Calculated properties

With a collision-limit estimate on ωB97M(2)//PBE0-D3(BJ), we obtain for the gas-phase reaction GeCl3(NHEt) → GeCl3 + NHEt (remark: not checked against measurements) an upper-bound log10 k(p→∞) at 200 °C, with k in s⁻¹ of -17.9, an upper-bound log10 k(p→∞) at 300 °C, with k in s⁻¹ of -11.4 and an upper-bound log10 k(p→∞) at 400 °C, with k in s⁻¹ of -6.8.
Calculations on the gas-phase reaction In(NHtBu)3 → In(NH2)(NHtBu)2 + Me2C=CH2 with transition-state theory on PBE0-D3(BJ) (remark: not checked against measurements) yield a log10 k∞ (s⁻¹) at 200 °C of -14.9, a log10 k∞ (s⁻¹) at 300 °C of -10.0 and a log10 k∞ (s⁻¹) at 400 °C of -6.6.
With r²SCAN on PBEsol geometries, we obtain for vacancies created by randomly removing Al atoms in CaAl2 in Fd-3m (defect-to-lattice-site ratio 5.9:100, corresponding to 9% of the aluminum positions) a density of states at the Fermi level of 0.47 states/(eV atom).
Calculations on Ag2Sr in Imma (r2SCAN-optimized geometry with lattice parameters a < b < c) with LAK + Boltzmann transport with a constant mean free path (remark: not checked against measurements) yield an orbital MR (B ⊥ I, Bλ = 100 T nm, three-axis average) of 2.1 %, an orbital MR (B ⊥ I, Bλ = 1000 T nm, three-axis average) of 51 %, an orbital LMR at B × MFP = 100 T nm (mean of three axes) of 1.2 % and an orbital LMR at B × MFP = 1000 T nm (mean of three axes) of 17 %.